Computed values

[r2SCAN] BaLa6Al2ThN6 (Amm2): density = 6.61 g/cm³, energy above competing phases = 83 meV/atom, cohesive energy = 5.44 eV/atom, states at Fermi level = 0.41 per eV per atom
[r²SCAN+rVV10] Ba2PdGeSi2 (Pmm2): shear modulus = 36 GPa, Young's modulus = 91 GPa